At the SevenNet-l3i5 (machine-learned potential) level, AlGa2N3 (space group P-3m1) (at 3 GPa) shows a volume per atom of 9 A^3/atom.
At the rev-vdW-DF2 level, BN2Sb (space group P-6m2) shows a mean density of states in a window of roughly ±0.2 eV centred on EF of 0.484 states/eV per atom and a mean Fermi speed of 5.338 10⁵ m/s.